DFT results

Ca2MgRh4P3 in P-4m2 / DFT-r2SCAN / interband contribution to ε2 at 3 eV 9.6 / interband contribution to ε2 at 5 eV 5.0
Ru2Rh in Cmcm / DFT-r2SCAN / interband contribution to ε2 at 0.5 eV 166 / interband contribution to ε2 at 0.75 eV 107 / interband contribution to ε2 at 1 eV 77 / interband contribution to ε2 at 1.25 eV 60 / interband contribution to ε2 at 1.5 eV 52 / interband contribution to ε2 at 2 eV 51
SrCa3Ni in Pm-3m / DFT-r2SCAN / interband contribution to ε2 at 3 eV 2.9 / interband contribution to ε2 at 5 eV 1.4
La2CoGaSn in P4/mmm / DFT-r2SCAN / interband contribution to ε2 at 3 eV 14 / interband contribution to ε2 at 5 eV 8.3
La3Pt4Ge4 in Immm / DFT-r2SCAN / interband contribution to ε2 at 3 eV 10 / interband contribution to ε2 at 5 eV 9.0
Y4SnSb3 in Pm-3m / r²SCAN+rVV10 / interband contribution to ε2 at 3 eV 10 / interband contribution to ε2 at 5 eV 9.1
Sr7Pt3 in Pnma / DFT-r2SCAN / interband contribution to ε2 at 3 eV 4.4 / interband contribution to ε2 at 5 eV 3.4
La4Ag2ZnAl in R-3m / DFT-r2SCAN / interband contribution to ε2 at 0.5 eV 77 / interband contribution to ε2 at 0.75 eV 36 / interband contribution to ε2 at 1 eV 28 / interband contribution to ε2 at 1.25 eV 27 / interband contribution to ε2 at 1.5 eV 24 / interband contribution to ε2 at 2 eV 17
Y2Au3Sn in Pmm2 / DFT-r2SCAN / interband contribution to ε2 at 0.5 eV 54 / interband contribution to ε2 at 0.75 eV 32 / interband contribution to ε2 at 1 eV 23 / interband contribution to ε2 at 1.25 eV 22 / interband contribution to ε2 at 1.5 eV 16 / interband contribution to ε2 at 2 eV 18
SrZrPd2 in P4/mmm / DFT-r2SCAN / interband contribution to ε2 at 0.5 eV 26 / interband contribution to ε2 at 0.75 eV 38 / interband contribution to ε2 at 1 eV 41 / interband contribution to ε2 at 1.25 eV 20 / interband contribution to ε2 at 1.5 eV 15 / interband contribution to ε2 at 2 eV 14
HfZrIr2 in Cmcm / DFT-r2SCAN / interband contribution to ε2 at 3 eV 17 / interband contribution to ε2 at 5 eV 14
BaMgZnGa in R3m / DFT-r2SCAN / interband contribution to ε2 at 0.5 eV 50 / interband contribution to ε2 at 0.75 eV 39 / interband contribution to ε2 at 1 eV 29 / interband contribution to ε2 at 1.25 eV 20 / interband contribution to ε2 at 1.5 eV 22 / interband contribution to ε2 at 2 eV 14
Ru2MoGe in P4/mmm / DFT-r2SCAN / interband contribution to ε2 at 3 eV 27 / interband contribution to ε2 at 5 eV 9.9
MnCuGa in P6_3/mmc / DFT-r2SCAN / interband contribution to ε2 at 0.5 eV 37 / interband contribution to ε2 at 0.75 eV 35 / interband contribution to ε2 at 1 eV 38 / interband contribution to ε2 at 1.25 eV 31 / interband contribution to ε2 at 1.5 eV 23 / interband contribution to ε2 at 2 eV 21
SrAg4P2 in R-3m / DFT-r2SCAN / interband contribution to ε2 at 3 eV 12 / interband contribution to ε2 at 5 eV 7.9
Sn4Bi2P in R-3m / r²SCAN+rVV10 / interband contribution to ε2 at 0.5 eV 104 / interband contribution to ε2 at 0.75 eV 116 / interband contribution to ε2 at 1 eV 128 / interband contribution to ε2 at 1.25 eV 94 / interband contribution to ε2 at 1.5 eV 55 / interband contribution to ε2 at 2 eV 25
Ba2Cu2Al3 in C2/m / DFT-r2SCAN / interband contribution to ε2 at 3 eV 12 / interband contribution to ε2 at 5 eV 5.3
Pd7Cu in Fm-3m / DFT-r2SCAN / interband contribution to ε2 at 0.5 eV 70 / interband contribution to ε2 at 0.75 eV 49 / interband contribution to ε2 at 1 eV 36 / interband contribution to ε2 at 1.25 eV 31 / interband contribution to ε2 at 1.5 eV 26 / interband contribution to ε2 at 2 eV 17
Mg3Ru3Ge2Si in P-62m / DFT-r2SCAN / interband contribution to ε2 at 3 eV 19 / interband contribution to ε2 at 5 eV 6.6
Hf6ZnIn5 in Cmmm / DFT-r2SCAN / interband contribution to ε2 at 3 eV 15 / interband contribution to ε2 at 5 eV 11
V6SiSb in Pm-3 / DFT-r2SCAN / interband contribution to ε2 at 0.5 eV 68 / interband contribution to ε2 at 0.75 eV 53 / interband contribution to ε2 at 1 eV 50 / interband contribution to ε2 at 1.25 eV 45 / interband contribution to ε2 at 1.5 eV 32 / interband contribution to ε2 at 2 eV 31
Zr5PdIn4 in P4/mmm / DFT-r2SCAN / interband contribution to ε2 at 3 eV 14 / interband contribution to ε2 at 5 eV 12
Ba3Bi2ZnO9 in P-3m1 / DFT-r2SCAN / interband contribution to ε2 at 3 eV 1.5 / interband contribution to ε2 at 5 eV 2.0
ScRu5Ga6 in Immm / DFT-r2SCAN / interband contribution to ε2 at 0.5 eV 41 / interband contribution to ε2 at 0.75 eV 40 / interband contribution to ε2 at 1 eV 34 / interband contribution to ε2 at 1.25 eV 24 / interband contribution to ε2 at 1.5 eV 27 / interband contribution to ε2 at 2 eV 19